First-principles data

Q: What does HISS give for an O vacancy near the interface of amorphous Al2O3 on amorphous In3GaZn2O8 (4.2 Å into the amorphous Al2O3 from interface 1, at a site bonded to 3 Al) (remark: one site in one model; one charge is only metastable; not converged with the cell's size; a lower structure may be missing; the same calculation in HSE06 missed its lab check)?
A: The thermodynamic charge-state transition energy (+2/+1) measured from the valence band top of amorphous In₃GaZn₂O₈ is 4.61 eV and the thermodynamic charge-state transition energy (+2/0) measured from the valence band top of amorphous In₃GaZn₂O₈ is 4.48 eV.